## SiO2/4H-SiC (polar faces, model 4), C atom (bonded to 3 Si at 1.78 to 1.79 Å; 2.1 Å from the defect's centre; 6.0 Å into the 4H-SiC from the interface at the C face (000-1) of 4H-SiC) at a Si vacancy (charge -3; spin moment 1 μB; 3.9 Å into the 4H-SiC from the interface at the C face (000-1) of 4H-SiC) in a stack
HSE results
remark: one small model of the interface
intrinsic-atomic-orbital (IAO) charge of C (ground state): -1.19 e